Calculated properties

With r2SCAN meta-GGA, we obtain for the (001) surface of Ge2Si [Imma] an ionization potential of 4.9 eV. Calculations on the (001) surface of CaHg2ZnTe4 [I-42m] with r2SCAN+rVV10 yield an ionization potential of 5.6 eV.